Calculated properties

NbFeB (P-62m)
functional: PBEsol
remark: the magnetic order is undecided
net magnetic moment μ: 0.02 μ_B/atom

beta-PbO (Pbcm)
functional: PBEsol
net magnetic moment μ: 0.00 μ_B/atom

Ti2TcB2 (P4/mbm)
functional: r²SCAN
net magnetic moment μ: 0.00 μ_B/atom

KSrCu2P2 (P-3m1)
functional: r2SCAN+rVV10
net magnetic moment μ: 0.00 μ_B/atom

SrAs2 (P2_1/m)
functional: r2SCAN+rVV10
net magnetic moment μ: 0.00 μ_B/atom

cubic antiperovskite Ca3AsN
functional: r²SCAN
net magnetic moment μ: 0.00 μ_B/atom

NaZrMnH6 (P4/nmm)
functional: r²SCAN
net magnetic moment μ: 0.00 μ_B/atom

monoclinic CuF2 (P21/c)
functional: r2SCAN+rVV10
net magnetic moment μ: 0.00 μ_B/atom

CsCl-type YbAg
functional: PBE
net magnetic moment μ: 0.00 μ_B/atom

SrWO4 (P6_222)
functional: r²SCAN
net magnetic moment μ: 0.00 μ_B/atom

NaAcO2 (I4_1/amd)
functional: r²SCAN
net magnetic moment μ: 0.00 μ_B/atom

CdPo (F-43m)
functional: r2SCAN+rVV10
net magnetic moment μ: 0.00 μ_B/atom

Na2AuBi (P6_3/mmc)
functional: r²SCAN
net magnetic moment μ: 0.00 μ_B/atom

Sc2SnSe4 (Pnma)
functional: r2SCAN+rVV10
net magnetic moment μ: 0.00 μ_B/atom

GeP2Br2 (P2_1)
functional: r2SCAN+rVV10
net magnetic moment μ: 0.00 μ_B/atom

MoCrP2 (Imm2)
functional: r²SCAN
net magnetic moment μ: 0.00 μ_B/atom

SrB2S4 (I422)
functional: r2SCAN+rVV10
net magnetic moment μ: 0.00 μ_B/atom

MgPdSn (Pnma)
functional: r²SCAN
net magnetic moment μ: 0.00 μ_B/atom

ScSn4Nb3O13 (P1)
functional: r²SCAN
net magnetic moment μ: 0.00 μ_B/atom

Ti8CO4 (P-4m2)
functional: r2SCAN+rVV10
net magnetic moment μ: 0.00 μ_B/atom

MgNiF4 (Cmmm)
functional: r2SCAN+U
net magnetic moment μ: 0.00 μ_B/atom

Na2TaN2 (P-3m1)
functional: r²SCAN
net magnetic moment μ: 0.00 μ_B/atom

Sr2Pb (P6_3/mmc)
functional: r²SCAN
net magnetic moment μ: 0.00 μ_B/atom

CuSeCl (C2/m)
functional: r2SCAN+rVV10
net magnetic moment μ: 0.00 μ_B/atom